First-principles data

Calculations on Re on Ge's site in diamond-cubic Ge (Fd-3m) with DD-RSH-CAM yield a minimum Re–Ge interatomic distance in charge state 0 of 2.42 Å, a Re off-site displacement, q = 0 of 0.08 Å, a minimum Re–Ge interatomic distance in charge state -1 of 2.38 Å and a Re off-site displacement, q = -1 of 0.02 Å.